Computed values

When tetragonal zirconium(IV) oxide (strained +2.25% in shear between [110] and [001]) is calculated with PET-OMat-S (machine-learned potential), the elastic strain energy is 0.347 meV atom⁻¹ and the shear stress is 0.419 GPa.

We ran Tersoff (force field) on Ge3Si5 (Cmm2) (-1.6% uniaxial strain along [010]) and found that its elastic strain energy is 2.359 meV atom⁻¹ and its σ_uniaxial (tensile > 0) is -2.261 GPa.